Computed values

Within r²SCAN, AgCuSO4 (I-4, tetragonal) is found to have a dNN(S–O) of 1.49 angstrom, a dNN(Cu–O) of 2.09 angstrom and a dNN(Ag–O) of 2.44 angstrom.